formula  space group  case  method  remark  ordinary low-field Hall coefficient R_H for B ∥ a at 295 K (negative for electrons) [×10⁻¹⁰ m³/C]  low-field ordinary Hall coeff. (295 K, B ∥ c, n-type negative) [×10⁻¹⁰ m³/C]  directional mean of the ordinary Hall coefficient for ω_cτ ≪ 1 at 295 K (R_H < 0 for electrons) [×10⁻¹⁰ m³/C]
LuPdAl  P-62m  r2SCAN structure  PBEsol + Boltzmann transport with a constant mean free path  the same calculation in r2SCAN missed its lab check; so anisotropic that a polycrystal's value can lie far from the mean  0.946  0.904  0.932